First-principles data

crystal; symmetry; case; method; remark; result
Sn_1 on Co(0001); -; unreacted with the surface; r²SCAN+rVV10; this method missed its lab check; adatom binding energy E_b, free-atom reference (positive = bound) 4.23 eV
the gas-phase protolysis TiBr4 + HI → TiBr3I + HBr; -; -; ωB97M-V//ωB97X-D3(BJ); -; "quantum tunnelling correction factor at 100 °C from the Eckart model for the highest transition state 1.2; quantum tunnelling correction factor at 200 °C from the Eckart model for the highest transition state 1.1; quantum tunnelling correction factor at 300 °C from the Eckart model for the highest transition state 1.1; quantum tunnelling correction factor at 400 °C from the Eckart model for the highest transition state 1.1"
macedonite (PbTiO3); -; substitutional Bi on the Pb site; HSE06 hybrid DFT; "a further charge may be stable; this method missed its lab check"; "highest stable charge state 1 e; lowest stable charge state 0.00 e"
amorphous In-Ga oxide (In:Ga = 1:1); -; O atom (bonded to 3 Ga at 1.81 to 2.05 Å), defect-free, quenched sample 1; LAK on r²SCAN geometries; "such values missed their lab check; a learned potential made the glass"; ¹⁷O NMR quadrupolar coupling parameter C_Q 4.62 MHz
a shorted capacitor of tetragonal (P4mm) BaTiO3 (001) between RuO2-ended SrRuO3(001) electrodes; -; 17 cation planes thick, ending in BaO, cubic perovskite SrRuO3 strained to fit the film, abrupt single-domain model, with Sr in place of all the outermost cations at its top interface, polarized away from the top interface; r²SCAN+rVV10; not checked against measurements; ratio of the out-of-plane polarization in the middle of the film to that of the bulk 58 %
amorphous Ga2O3; -; "Ga atom (bonded to 5 O; 3.35 Å from the defect) at an O vacancy holding one H (charge -1; as H on metal; the missing O was bonded to 3 Ga; nearest metals Ga at 1.7 Å, Ga at 1.9 Å, Ga at 2.2 Å, Ga at 2.7 Å and Ga at 3.2 Å)"; r2SCAN meta-GGA; "not checked against measurements; a learned potential made the glass; metals trap two of the electrons, and in HSE06 such forms are almost never as stable as charge +1; without the cell's charged background, about 0.2 eV higher per unit of positive charge; with the core hole its sign may differ"; "initial-state chemical shift of the Ga 1s binding energy from its mean in the defect-free film -0.10 eV; Ga 1s binding energy shift in the initial-state approximation, relative to the same atom without the defect 0.08 eV"
non-crystalline In–Ga–Zn oxide with [In]:[Ga]:[Zn] = 3:1:2; -; "In atom (bonded to 6 O; 3.28 Å from the defect) at an O vacancy (charge +2; the missing O was bonded to 2 In and 1 Ga; nearest metals In at 2.2 Å, In at 2.5 Å, Ga at 3.0 Å, Ga at 3.1 Å and In at 3.3 Å)"; LAK on r²SCAN geometries; "such values missed their lab check, which had only other elements; a learned potential made the glass; includes a lasting rearrangement of the glass"; ¹¹⁵In NQCC (C_Q) 250 MHz
LaPtIn; P-62m, #189; at the r2SCAN equilibrium geometry; LAK + Boltzmann transport with a constant mean free path; not checked against measurements; "transverse orbital magnetoresistance Δρ/ρ at Bλ = 100 T nm (averaged over three axes) 2.6 %; transverse orbital magnetoresistance Δρ/ρ at Bλ = 1000 T nm (averaged over three axes) 67 %; orbital LMR at B × MFP = 100 T nm (mean of three axes) 1.5 %; orbital LMR at B × MFP = 1000 T nm (mean of three axes) 25 %"
zinc-blende GaP; F-43m, #216; substitutional Co on the Ga site; r2SCAN meta-GGA; -; "r_min(Co–P), charge state q = +2 2.18 Å; Δr(Co) from the lattice site, q = +2 0.08 Å; r_min(Co–P), charge state q = 0 2.27 Å; Δr(Co) from the lattice site, q = 0 0.02 Å; r_min(Co–P), charge state q = -1 2.27 Å; Δr(Co) from the lattice site, q = -1 0.04 Å"
clean (110) facet of W; -; "TaCl5 adsorbed on a full inhibitor layer of (dimethylamino)trimethylsilane (bound by SiMe3(NMe2) → SiC5H14N* + ½ H2; 2.0 per nm²), less one molecule per cell,, 1.48 nm² supercell, gas pressure 10 Pa"; transition-state theory on r²SCAN+rVV10; "not checked against measurements; with estimated vibrations"; log₁₀ of the equilibrium fractional surface coverage of the undissociated molecule at 400 °C, reactions excluded 0.0
bare Ru(0001) facet; -; reaction O2 → O* + O* (dissociative adsorption), 1.01 nm² supercell; RPBE//r²SCAN+rVV10; not checked against measurements; "E_ads of the unreacted molecule (negative = bound) -1.51 eV; product energy referenced to the separated reactants -4.30 eV; reaction energy ΔE, separated reactants → product, at the most favorable site found -4.78 eV"
diamond cubic Si; -; substitutional N impurity, -1 charge state, N displaced from the lattice site on relaxation, without phonon–carrier scattering; HSE06 (partly with r²SCAN force constants) + T-matrix and Boltzmann transport; "the same calculation in r2SCAN missed its lab check on dopants that give free carriers; rough, as it's largely extrapolated to long waves; from a small supercell, whose images affect the defect strongly"; lattice thermal conductivity at 300 K for a defect concentration of 1 × 10²¹ cm⁻³ 25.9 W m⁻¹ K⁻¹
gas-phase reaction Cu(Me-amd) + H2O → Cu(OH) + HMe-amd; -; Me-amd: N,N'-dimethylacetamidinato; ωB97M-V//PBE0-D3(BJ); not checked against measurements; "heat of reaction at 298 K (ΔH, negative if exothermic) 39.4 kJ/mol; ΔG (298 K, 1 bar) 35 kJ/mol; ΔG (500 K, 1 bar) 32 kJ/mol; ΔG (700 K, 1 bar) 28 kJ/mol"
YGa6; P4/nbm, #125; at the r2SCAN equilibrium geometry; LAK + Boltzmann transport with a constant mean free path; "the same calculation in r2SCAN missed its lab check; so anisotropic that a polycrystal's value can lie far from the mean"; "apparent carrier concentration from the magnitude of the mean Hall coefficient at 295 K 1.86 ×10²² cm⁻³; Hall mobility per nm of mean free path at 295 K 1.26 cm²/Vs"
wurtzite ZnO; P6_3mc, #186; substitutional Ag on the Zn site, charge 0, spin 1/2, about C3v symmetry, nucleus: O with 4 Zn at 1.98 to 2.00 Å, 3.17 Å from the atom with the most spin; DD-PBE0 on HSE06 geometries; -; "isotropic ¹⁷O hyperfine constant A_iso -4.43 MHz; A_dip(¹⁷O) (A∥ = A_iso + 2A_dip) -0.92 MHz; e²qQ/h for ¹⁷O 0.05 MHz; integrated spin magnetization in the atom's Voronoi volume 0.006 electrons"
dissociative ionization of gaseous Pt(CO)3(NH3) by electron impact to give Pt(CO)2(NH3) + CO⁺ + 2 e⁻; -; -; PBE0-D3(BJ)//ωB97X-D3(BJ); not checked against measurements; E_th (thermochemical, 0 K) 14.82 eV